Simulation summary

formula, symmetry, functional, remark, result
rhombohedral CdNi2O6Te, "R3, No. 146", r2SCAN+U, -, shear modulus 63 GPa; Young's modulus 169 GPa
triclinic vanadium(IV) oxide, "P-1, No. 2", HSE06, the magnetic order is undecided, net magnetic moment 0.33 μB/atom